DFT results

rev-vdW-DF2 gives SSeTe6Ti2W2 (Pm) ((001) biaxial strain, ε = +1.5%) a maximum first-shell Te–neighbour separation r_max of 2.814 Å and a strain perpendicular to the (001) plane of -1.042 %.